IrO2 [P42/mnm], (100) surface, 9.0 Å film
functional: MACE-MPA-0 (machine-learned potential)
surface energy γ: 1.73 J m-2

tetragonal HfCo2Si2 [I4/mmm, no. 139]
functional: GGA-PBEsol
cell volume per atom: 13.0 Å³ per atom

cubic Si4GeC3 [P-43m, no. 215], P_{Ge} defect, sublattice concentration 1/4
functional: DFT-LDA
electronic DOS in a window of about ±0.4 eV centered on the Fermi energy: 0.047 states/eV per atom

trigonal ordered Cd0.75Zn0.25S0.5Se0.5 [P3m1, no. 156], Vac_{S}^0 defect (next to 1 Cd and 3 Zn), 32-atom supercell, referenced to the pure elements
functional: GGA-PBE
remark: doubtful: it includes the strain energy of another functional's geometry
formation enthalpy: 2.61 eV